Computed values

| Crystal | Case | Theory | Remark | Segregation energy from its most stable site in bulk Ru (negative if bound) (most stable site) [eV] |
|---|---|---|---|---|
| Al at a (10$\bar{1}$1)[1$\bar{2}$10] STGB in hcp Ru | solute coverage 1.52 atoms/nm² | r²SCAN | this method missed its lab check | -0.51 |